formula & symmetry & system & method & result \\
\hline
rock salt hafnium carbide & - & - & DFT (PBE) & DOS within ~0.2 eV of EF 0.137 states/eV per atom \\
A15 PtTi₃ & - & - & r2SCAN meta-GGA & DOS within ~0.2 eV of EF 1.111 states/eV per atom \\
TiTa2Al & P4/mmm & on the lattice of TiW2Al & DFT (PBE) & DOS within ~0.2 eV of EF 1.012 states/eV per atom; mean magnitude of the group velocity on the Fermi surface 2.943 10⁵ m/s \\
Hf2ZrC3 & P-3m1 & - & rev-vdW-DF2 & DOS within ~0.2 eV of EF 0.141 states/eV per atom \\